Simulation summary

## tetragonal Cd2SnSiAs4 in I-4
HSE06 results
calculated direct band gap: 0.92 eV